{"compound": "O-covered Ir(111) (0.25 ML, fcc sites, 2×2)", "system": "surface Ir atom (bonded to O and 9 Ir, and to Cl of the adsorbate; 1.2 Å below the adsorbate-free surface's top heavy atom) beside reacted MoOCl4 (split into Cl3MoO (on Ir and O) and Cl (on Ir)), coverage 0.98 × 10¹⁴ cm⁻²", "method": "RPBE ΔSCF on r2SCAN+rVV10 geometries", "remark": "its lab check passed, but had no case like this; other products may be lower", "core-level Ir 4f7/2 binding energy (from the Fermi level, calibrated to one measured line) [eV]": 60.73, "core-level Ir 4f7/2 binding-energy shift (relative to the substrate's own line) [eV]": -0.08}